First-principles data

TiAuB [Cmcm] by r2SCAN meta-GGA => density of states at the Fermi level 0.36 per eV per atom
kappa-AlCCo3 by r2SCAN meta-GGA => density of states at the Fermi level 0.35 per eV per atom